At the DFT-PBEsol level, Ti2Ta3V3 (Immm) (at 20 GPa) shows a volume per atom of 14.2 Å^3/atom.
According to EAM (force field), tetragonal Cu<sub>4</sub>CoAl<sub>5</sub> (P4/mmm, no. 123) has a volume per atom of 13.8 Å^3/atom.
At the MS1 level, orthorhombic Ca<sub>3</sub>AlNSb<sub>2</sub> (Immm, no. 71) shows a formation energy of -0.85 eV per atom.
According to GW (G0W0@r²SCAN), GaAlPAs (Pmm2) (at 3 GPa) has a calculated E<sub>g</sub> of 1.91 eV.